rev-vdW-DF2 predicts that MoSeTe [C2/m, no. 12] has a mean atomic volume of 23.0 A^3/atom.

rev-vdW-DF2 gives SnBiGaTe₄ [R3m, no. 160] a mean atomic volume of 31.1 A^3/atom.